Calculated properties

transition-state theory with Eckart tunneling on PW6B95-D3(BJ)//ωB97X-D3(BJ) gives the gas-phase formation of Rh(CH$_3$O)$_2$F$_4$ and HF from Rh(CH$_3$O)F$_5$ and CH$_3$OH by protonolysis (remark: the same calculation in ωB97M-V missed its lab check on rates; spin-contaminated; a ground state's spin is unsure; needs a change of spin, so may be far slower; another path, which needs no crossing of spins, may set the rate; overstated, as the saddle lies below the reactants) a log₁₀(k$_∞$/cm³ molecule⁻¹ s⁻¹) at 100 °C for the quartet pathway of -11.0, a log₁₀(k$_∞$/cm³ molecule⁻¹ s⁻¹) at 200 °C for the quartet pathway of -11.4, a log₁₀(k$_∞$/cm³ molecule⁻¹ s⁻¹) at 300 °C for the quartet pathway of -11.6 and a log₁₀(k$_∞$/cm³ molecule⁻¹ s⁻¹) at 400 °C for the quartet pathway of -11.8.
transition-state theory with Eckart tunneling on CCSD(T)//ωB97X-D3(BJ) predicts that the gas-phase protolysis SiCl(CH3)2(OCH3) + CH3OH → SiCl(CH3)(OCH3)2 + CH4 (remark: the same calculation in ωB97M-V missed its lab check on rates) has a log10 rate constant (cm3 molecule-1 s-1, 100 °C, high-P limit) of -37.7, a log10 rate constant (cm3 molecule-1 s-1, 200 °C, high-P limit) of -33.0, a log10 rate constant (cm3 molecule-1 s-1, 300 °C, high-P limit) of -29.9 and a log10 rate constant (cm3 molecule-1 s-1, 400 °C, high-P limit) of -27.7.
transition-state theory with Eckart tunneling on PW6B95-D3(BJ)//ωB97X-D3(BJ) gives the gas-phase oxidative addition Ir(C2H4)(acac) + CH3OH → IrH(C2H4)(CH3O)(acac) (acac: acetylacetonate) (remark: the same calculation in ωB97M-V missed its lab check on rates; overstated, as the saddle lies below the reactants; may be far slower at low pressure) a log10 rate constant (cm3 molecule-1 s-1, 100 °C, high-P limit) of -9.5, a log10 rate constant (cm3 molecule-1 s-1, 200 °C, high-P limit) of -10.3, a log10 rate constant (cm3 molecule-1 s-1, 300 °C, high-P limit) of -11.0 and a log10 rate constant (cm3 molecule-1 s-1, 400 °C, high-P limit) of -11.5.
transition-state theory with Eckart tunneling on ωB97M-V//ωB97X-D3(BJ) gives the gas-phase formation of GaH$_3$ and CH$_4$ from GaH$_2$(CH$_3$) and H$_2$ by protonolysis (remark: this method missed its lab check on rates) a log10 rate constant (cm3 molecule-1 s-1, 100 °C, high-P limit) of -30.4, a log10 rate constant (cm3 molecule-1 s-1, 200 °C, high-P limit) of -26.7, a log10 rate constant (cm3 molecule-1 s-1, 300 °C, high-P limit) of -24.2 and a log10 rate constant (cm3 molecule-1 s-1, 400 °C, high-P limit) of -22.5.